Simulation summary

CoAuS2 (space group P63/mmc), holes by HSE06 with spin–orbit coupling → Seebeck coefficient α for a doping density of 1e+21/cm³ at 600 K 66 μV/K